{"formula": "the reaction Ni(CH2CHCH2)* → Ni(CH2CHCH)* + H* on Al/Ni-terminated NiAl(110) precovered with 6.4 Al(CH3) per nm²", "case": "0.94 nm² cell", "xc": "harmonic transition-state theory on r2SCAN+rVV10//rev-vdW-DF2", "remark": "the same calculation in rev-vdW-DF2 missed its lab check on clean surfaces' barriers; the layer rearranges into a higher form than its reference, and a lower one may exist; an adsorbed state may be short-lived", "log₁₀(k_−1/s⁻¹), reverse step, per site with θ = 1 for each reacting adsorbate, T = 300 °C": 10.1}
{"formula": "gas-phase reaction Pd(PF3)3 → Pd(PF3)2 + PF3", "xc": "a collision-limit estimate on r2SCAN-D4//PBE0-D3(BJ)", "remark": "not checked against measurements", "maximum possible log10 k∞ at 200 °C, k∞ in s⁻¹": 6.7, "maximum possible log10 k∞ at 300 °C, k∞ in s⁻¹": 8.8, "maximum possible log10 k∞ at 400 °C, k∞ in s⁻¹": 10.3}
{"formula": "gaseous AlMe2(dmp)", "case": "name: (3-dimethylaminopropyl)dimethylaluminium", "xc": "G0W0@ωB97X-D3(BJ)//ωB97X-D3(BJ)", "remark": "not checked against measurements", "negative of the energy of occupied level 8 relative to vacuum, counted from the highest, degenerate levels grouped [eV]": 13.1, "negative of the energy of occupied level 9 relative to vacuum, counted from the highest, degenerate levels grouped [eV]": 13.3, "negative of the energy of occupied level 10 relative to vacuum, counted from the highest, degenerate levels grouped [eV]": 14.0, "negative of the energy of occupied level 11 relative to vacuum, counted from the highest, degenerate levels grouped [eV]": 14.7, "negative of the energy of occupied level 12 relative to vacuum, counted from the highest, degenerate levels grouped [eV]": 15.4, "negative of the energy of occupied level 13 relative to vacuum, counted from the highest, degenerate levels grouped [eV]": 16.3}
{"formula": "the product complex of the gas-phase ligand exchange AlF3 + SiCl(CH3)3 → AlClF2 + SiF(CH3)3", "case": "singlet", "xc": "ωB97X-D3(BJ)", "Si–F distance (bond formed in the reaction) [angstrom]": 1.72, "Si-F Mayer bond order (bond formed by the reaction)": 0.70}
{"formula": "4-atom Cu cluster on Cl-covered Si(100)-(2×1), each dimer atom bearing one Cl", "case": "lowest form found, unreacted with the surface", "xc": "PBEsol", "remark": "the same calculation in r2SCAN+rVV10 missed its lab check; an atom lies within the surface; rests on an intact structure that is metastable against reacting with the surface", "splitting energy into 2-atom + 2-atom adsorbed clusters [eV]": 0.84}
{"formula": "(2×1)-reconstructed diamond(100) surface, each dimer carbon bonded to a single H", "case": "etch step (*C)2(*CH)CH + HCl(g) → (*C)(*CH)CHCl + *CH (HCl breaking the C-C back bond), 1.01 nm² cell", "xc": "HSE06-D3(BJ)//r2SCAN+rVV10", "remark": "r2SCAN+rVV10 missed its lab check on barriers", "intrinsic activation barrier (referenced to the adsorbed reactants) [eV]": 4.09, "energy of the transition state with respect to the infinitely separated reactants [eV]": 3.93, "reverse barrier [eV]": 0.55, "overall reaction barrier, taken as the greatest climb from any state to one after it [eV]": 4.09}
{"formula": "additional O atom in a-Hf41Si11N48", "case": "in one cell, at the most stable site, with nearby atoms Hf 2.04, Hf 2.04, Hf 2.22 Å away", "xc": "r2SCAN", "remark": "a learned potential made the glass", "partial charge on oxygen from Bader analysis [e]": -1.32, "approx. partial volume V_O [Å³]": -0.6, "largest displacement magnitude among host atoms (on Hf) [angstrom]": 0.62}
{"formula": "NaCl", "sg": "Fm-3m, No. 225", "case": "in shear on (110) along [1-10], other stresses relaxed", "xc": "r2SCAN", "G (small strain) [GPa]": 23.9}
{"formula": "aqueous conversion of [RuO2(C2H3O2)(OH)(H2O)] (trigonal bipyramidal, triplet, ligand bound by 1 carboxyl O) to [RuO2(C2H3O2)(OH)(H2O)] (trigonal bipyramidal, singlet, ligand bound by 1 carboxyl O)", "case": "ligand, in any protonation state: acetate", "xc": "ωB97M-V/SMD//B3LYP-D4 with 12 explicit outer waters and a learned potential's vibrations", "remark": "not checked against measurements; unsure by about 10 kJ/mol", "standard Gibbs energy difference (products − reactants) at 25 °C [kJ mol⁻¹]": 12.0}
{"formula": "ordered Hf0.5Zr0.5O2", "sg": "Pc, No. 7", "case": "H–W complex (H(i)–W(Hf)), net spin 1 μB at charge 0 and 2 μB at charge -1, in a metastable form at charge 0", "xc": "HISS", "remark": "such values missed their lab check", "E_rel (q = 0, from the q = -1 geometry) [eV]": 1.16, "Huang–Rhys S of the final charge state 0 after a vertical transition at the geometry of charge state -1": 24, "accepting-mode phonon energy ħΩ for charge state 0, along the 0/-1 configuration coordinate [meV]": 43, "E_rel (q = -1, from the q = 0 geometry) [eV]": 1.20, "Huang–Rhys S of the final charge state -1 after a vertical transition at the geometry of charge state 0": 26, "accepting-mode phonon energy ħΩ for charge state -1, along the 0/-1 configuration coordinate [meV]": 41}
{"formula": "OH-terminated α-Al2O3(0001) with a bridging-OH coverage of 15.3 per nm²", "case": "reaction O-H* + (O)2HfCl2* → (O)3HfCl* + HCl (later ligand exchange; following O-H* + HfCl4 → O-HfCl3* + HCl and then O-H* + O-HfCl3* → (O)2HfCl2* + HCl; the grafted Hf is bonded to two O and one OH of the surface), 1.37 nm² cell", "xc": "transition-state theory on rev-vdW-DF2//r2SCAN+rVV10", "remark": "r2SCAN+rVV10 missed its lab check on barriers; a lower path may exist; may be largely strain; the products lie above the transition state; the saddle may be that of another motion", "log10 k (k in s⁻¹) at 100 °C": -9.4, "log10 k (k in s⁻¹) at 200 °C": -4.4, "log10 k (k in s⁻¹) at 300 °C": -1.1, "log10 k (k in s⁻¹) at 400 °C": 1.2}
{"formula": "a Ga vacancy near the interface of Si3N4 on the polar faces of Al0.25Ga0.75N", "case": "3.2 Å into the Al0.25Ga0.75N from interface 1, the metal face, (0001), of Al0.25Ga0.75N against Si3N4, at a site bonded to 4 N", "xc": "HISS", "remark": "one site in one model; the same calculation in HSE06 missed its lab check", "0/-1 trap level above the Al0.25Ga0.75N valence band edge [eV]": 2.07, "-1/-2 trap level above the Al0.25Ga0.75N valence band edge [eV]": 2.43, "-2/-3 trap level above the Al0.25Ga0.75N valence band edge [eV]": 2.87}
{"formula": "Al(CH3)3Cl(ads) → Al(CH3)2Cl(ads) + CH3(ads) on Rh(100)", "xc": "r2SCAN+rVV10//rev-vdW-DF2", "remark": "this method puts whole depositions too far uphill", "reaction energy relative to isolated adsorbed species, without coadsorbate interactions [eV]": -1.68}
{"formula": "an O vacancy with added F near the interface of SiO2 on relaxed Si0.5Ge0.5(001)", "case": "0.0 Å into the amorphous SiO2 from interface 1", "xc": "HSE06", "remark": "one site in one model; its depth differs with its charge; not checked against measurements", "binding energy (positive if bound) relative to interstitial F 8.8 Å into the Si0.5Ge0.5, Fermi level at the CBM of Si0.5Ge0.5 [eV]": 1.03}
{"formula": "polar orthorhombic (Pca21) Hf0.25Zr0.75O2 with Ca on 6.25% of the cation sites and compensating vacancies on 3.12% of the O sites", "case": "stress-free, one quasi-random Zr23Hf7Ca2O62 cell", "xc": "PBEsol", "remark": "not checked against measurements", "direction-averaged optical permittivity": 5.27}
{"formula": "bare Ni(111)", "case": "ordered monolayer of the phosphonic acid C11H25O4P (R-PO(OH)2 → RPO3H* + ½ H2, R = 11-hydroxyundecyl), 3.85 molecules per nm², 1 per cell", "xc": "optB88-vdW on rev-vdW-DF2 geometries", "remark": "not checked against measurements; noisy by about 0.05 eV", "Φ_bare [eV]": 5.39}